isotropic Eliashberg theory in r2SCAN run on CuAs [#194] finished: superconducting temperature by isotropic Eliashberg theory = 5.0 K
isotropic Eliashberg theory in r2SCAN run on Nb₅GaB₂ [#140] finished: superconducting temperature by isotropic Eliashberg theory = 0.0 K